Simulation summary

Crystal & Symmetry & System & Method & Remark & ΔE$_{sub}$ [eV] \\
\hline
V-Fe-Ir-Pt compound VFeIrPt & Pmmm, no. 47 & Os-on-Fe substitution, 1 in 8 & OFR2 & doubtful: it includes the strain energy of another functional's geometry & 0.47 \\
ZrO2 & Pca21 & Fe substituting for Zr, 1 in 8 & r2SCAN+rVV10 & doubtful: it includes the strain energy of another functional's geometry & 8.21 \\